Calculated properties

crystal, system, functional, remark, "energy of the transition state less that on the clean surface, both relative to the gas [eV]"
conversion of adsorbed CH3CH2OH to adsorbed CH3CHOH plus adsorbed hydrogen on Ru(0001) covered beforehand by 2.9 TMM per nm², "1.02 nm² cell, tmm: trimethylenemethane", optB88-vdW//rev-vdW-DF2, the same calculation in rev-vdW-DF2 missed its lab check on clean surfaces' barriers; it binds differently on the clean surface, 1.26